Calculated properties

bare amorphous HfO2, inhibitor layer of aniline (bound by aniline → C6H6N* + H*), 1.19 nm² cell
functional: ωB97M-V//r²SCAN+rVV10
remark: r2SCAN+rVV10 missed its lab check on layers' densities and losses; one patch of a glass that a learned potential made
saturation coverage (until sites run out or further molecules gain over 0.5 eV less than the first): 1.7 molecules per nm²

methylated amorphous SiO2 (a model of SiOCH), with 2.8 Si-CH3 and 1.4 OH per nm², inhibitor layer of methoxytrimethylsilane (bound by SiMe3(OMe) + H* → SiC3H9* + CH4O), 1.45 nm² cell
functional: r²SCAN+rVV10
remark: this method missed its lab check on layers' densities and losses; another form might fill its gaps; one patch of a glass that a learned potential made; the slab may have a lower form; this layer may not form
saturation coverage (until sites run out or further molecules gain over 0.5 eV less than the first): 0.7 molecules per nm²

clean ruthenium (0001) surface, inhibitor layer of hexafluoroacetylacetone (enol) (bound by Hhfac → C5HO2F6* + ½ H2), 1.57 nm² cell
functional: RPBE//r²SCAN+rVV10
remark: r2SCAN+rVV10 missed its lab check on layers' densities and losses
saturation coverage (until sites run out or further molecules gain over 2.0 eV less than the first): 2.5 molecules per nm²

clean copper (110) surface, inhibitor layer of butanethiol (bound by BuSH → C4H9S* + ½ H2), 1.08 nm² cell
functional: optB88-vdW//r²SCAN+rVV10
remark: r2SCAN+rVV10 missed its lab check on layers' densities and losses
saturation coverage (until sites run out or further molecules gain over 1.4 eV less than the first): 5.6 molecules per nm²

amorphous Al2O3 with 7.2 OH per nm², inhibitor layer of 1,2-ethanedithiol (bound by ethanedithiol + OH* → C2H5S2* + H2O), 1.11 nm² cell
functional: ωB97M-V//r²SCAN+rVV10
remark: r2SCAN+rVV10 missed its lab check on layers' densities and losses; one patch of a glass that a learned potential made; the full layer is unfavourable at 200 °C and 100 Pa; the slab has a lower form
saturation coverage (until sites run out or further molecules gain over 0.5 eV less than the first): 2.7 molecules per nm²

bare Mo(110), inhibitor layer of HCOOH (bound by HCOOH → CHO2* + ½ H2), 1.54 nm² cell
functional: r²SCAN+rVV10
remark: this method missed its lab check on layers' densities and losses; the full layer is bonded otherwise than a lone molecule
saturation coverage (until sites run out or further molecules gain over 1.7 eV less than the first): 7.2 molecules per nm²

clean tungsten (110) surface, inhibitor layer of trimethoxy(propyl)silane (bound by Si(nPr)(OMe)3 → SiC5H13O2* + CH2O* + ½ H2), 1.48 nm² cell
functional: RPBE//r²SCAN+rVV10
remark: r2SCAN+rVV10 missed its lab check on layers' densities and losses; its electronic state is in doubt
saturation coverage (until sites run out or further molecules gain over 1.8 eV less than the first): 1.3 molecules per nm²

clean (100) surface of TiN, inhibitor layer of ethanol (bound by EtOH → C2H5O* + ½ H2), 1.78 nm² cell
functional: RPBE//r²SCAN+rVV10
remark: r2SCAN+rVV10 missed its lab check on layers' densities and losses
saturation coverage (until sites run out or further molecules gain over 0.9 eV less than the first): 6.7 molecules per nm²